Simulation summary

Formula & Space group & Theory & Result \\
\hline
NaPbCoH6 & F-43m & r2SCAN & formation energy from the elements -0.05 eV atom⁻¹ \\
GeHfO$_4$ & Cmmm, No. 65 & rev-vdW-DF2 & harmonic mean of the directional hole effective masses 1.701 m₀; median energy of optical excitations 8.614 eV \\